Computed values

When cubic TiCoPdGa in F4̄3m is calculated with r2SCAN, the largest magnetic moment from the spin density integrated over an atomic sphere is 1.67 Bohr magnetons. We ran r2SCAN on orthorhombic V₃Cr₂Ru₃ in Immm and found that its largest magnetic moment from the spin density integrated over an atomic sphere is 2.29 Bohr magnetons. When CuPSe3 in R-3 is calculated with r2SCAN+rVV10, the largest magnetic moment from the spin density integrated over an atomic sphere is 0.24 Bohr magnetons. When monoclinic NaMnInBr₄ in P2₁/m is calculated with r2SCAN+U+rVV10, the largest magnetic moment from the spin density integrated over an atomic sphere is 4.39 Bohr magnetons. When manganese metasilicate clinopyroxene is calculated with r2SCAN+U, the largest magnetic moment from the spin density integrated over an atomic sphere is 4.23 Bohr magnetons and the energy by which the best altermagnetic configuration is favored over the best non-altermagnetic one is -0.7 meV per magnetic atom. We ran r2SCAN on orthorhombic NiPd₅Au₆ in Immm and found that its largest magnetic moment from the spin density integrated over an atomic sphere is 1.10 Bohr magnetons. When monoclinic K₂FeP₂S₆ in P2₁/c is calculated with r2SCAN, the largest magnetic moment from the spin density integrated over an atomic sphere is 3.48 Bohr magnetons and the energy by which the best altermagnetic configuration is favored over the best non-altermagnetic one is -6.9 meV per magnetic atom. We ran r2SCAN on tetragonal MnNi₂ZnN in P4/mmm and found that its largest magnetic moment from the spin density integrated over an atomic sphere is 2.90 Bohr magnetons. When hexagonal UCr₆P₄ in P6̄m2 is calculated with r2SCAN, the largest magnetic moment from the spin density integrated over an atomic sphere is 2.44 Bohr magnetons. When monoclinic MnFe₂InC in C2/m is calculated with r2SCAN, the largest magnetic moment from the spin density integrated over an atomic sphere is 2.90 Bohr magnetons. We ran r2SCAN on trigonal SrAlIrO₆ in P312 and found that its largest magnetic moment from the spin density integrated over an atomic sphere is 0.70 Bohr magnetons. We ran r2SCAN on monoclinic Zr₂CoSi₂ in C2/m and found that its largest magnetic moment from the spin density integrated over an atomic sphere is 0.92 Bohr magnetons.